| formula | case | functional | remark | Si 2p3/2 binding energy (referenced to the vacuum level of the adsorbate-free surface, calibrated to one measured line) [eV] | ΔBE(Si 2p3/2) vs. the substrate peak [eV] |
|---|---|---|---|---|---|
| Si(100)-(2×1) slab with one OH at the same end of every dimer in a row and one H at the opposite end | Si atom (bonded to 2 H, and to O of the surface) of intact adsorbed SiH2, coverage 0.85 per nm² | PBEsol ΔSCF on r2SCAN+rVV10 geometries | its lab check passed, but had no case like this; the surface is metastable, as it has a lower form; at best metastable, as a reacted form is lower | 104.45 | 0.74 |